Computed values

formula; case; functional; remark; Rice-Wang change in the work of separation per solute atom (negative if embrittling) (solute left where the cleavage finds it) [eV]; change in the work of separation per area (solute left where the cleavage finds it) [J/m²]
Cl at the Σ19 (116)[1-10] symmetric tilt grain boundary in bcc Mo; one solute atom per 0.61 nm²; r2SCAN meta-GGA; only its sign was checked against measurements; -3.31; -0.87